DFT results

[harmonic transition-state theory on rev-vdW-DF2] reaction Hf(CH3O)(MeCp)2(NH)* → Hf(CH3OH)(MeCp)2N* on Hf/N-terminated HfN(100) (remark: this method missed its lab check on barriers): base-10 logarithm of the forward reaction rate constant in s⁻¹ at 200 °C = -13.3, base-10 logarithm of the forward reaction rate constant in s⁻¹ at 300 °C = -8.7, base-10 logarithm of the forward reaction rate constant in s⁻¹ at 400 °C = -5.5, base-10 logarithm of the reverse reaction rate constant in s⁻¹ at 300 °C = 7.2
[harmonic transition-state theory on rev-vdW-DF2] step in which adsorbed AlH(CH₃)₂F and adsorbed RuF₄ react to give adsorbed Ru(CH₃)F₄ and adsorbed AlH(CH₃)F on Al/Ru-terminated RuAl(110) (remark: this method missed its lab check on barriers; only an estimate, as no saddle converged): log10 of the site-normalized forward rate constant in s⁻¹ at unit coverages, 200 °C = 1.5, log10 of the site-normalized forward rate constant in s⁻¹ at unit coverages, 300 °C = 3.5, log10 of the site-normalized forward rate constant in s⁻¹ at unit coverages, 400 °C = 4.9, log10 of the reverse rate constant in s⁻¹ at 300 °C, per site at unit coverages = -0.8